We ran r2SCAN on C1 Hf1 (space group P63/mmc, no. 194) and found that its atomic volume is 12.5 Å3/atom.
When Cu2 Mo4 O16 Sr3 (space group P1, no. 1) is calculated with r2SCAN+U, the atomic volume is 14.3 Å3/atom.
We ran r2SCAN+U on V2MoO7 (space group Pa-3) and found that its atomic volume is 16.6 Å3/atom.
When Ge1 Mo2 Si5 W1 (space group Cmmm, no. 65) is calculated with r2SCAN, the atomic volume is 13.7 Å3/atom.
When FeCoB (space group P4/mbm) is calculated with r2SCAN, the atomic volume is 8.9 Å3/atom.
When H2 Na2 Te1 Zn1 (space group Cmc21, no. 36) is calculated with r2SCAN+rVV10, the atomic volume is 17.5 Å3/atom.
When ordered In0.5Al0.5F3 (space group P21/c, no. 14) (spin-restricted) is calculated with r2SCAN+rVV10, the atomic volume is 12.4 Å3/atom.
When Ag8 Bi7 Br48 Cs16 I1 (space group I4/m, no. 87) is calculated with HSEsol, the atomic volume is 35.2 Å3/atom.